Task: estimate the r²SCAN result for Nb31VGe15B (Cm).
Answer: magnetic moment per atom 0.00 Bohr magnetons per atom

Task: estimate the r2SCAN+rVV10 result for the (130) surface of In4SnBi4 (I4/m).
Answer: surface energy γ 0.39 J m⁻²